DFT results

zirconium disilicide (ZrSi₂) in Cmcm, V_Zr–O complex
functional: RPBE on rescaled r2SCAN geometries
remark: not checked against measurements
base-10 logarithm of the number of vacancies per host atom needed to bind half of the oxygen atoms at 100 °C: -10.4
base-10 logarithm of the number of vacancies per host atom needed to bind half of the oxygen atoms at 400 °C: -6.1
base-10 logarithm of the number of vacancies per host atom needed to bind half of the oxygen atoms at 800 °C: -4.1

molybdenum mononitride (MoN) in Pnma, V_N–O complex
functional: PBEsol on rescaled r2SCAN geometries
remark: not checked against measurements; the lowest interstitial has a host atom off its site, which may take a high barrier to reach; in the undisturbed crystal it would dissolve less, bind to vacancies much more strongly and perhaps move faster
base-10 logarithm of the number of vacancies per host atom needed to bind half of the oxygen atoms at 100 °C: -56.2
base-10 logarithm of the number of vacancies per host atom needed to bind half of the oxygen atoms at 400 °C: -31.1
base-10 logarithm of the number of vacancies per host atom needed to bind half of the oxygen atoms at 800 °C: -19.5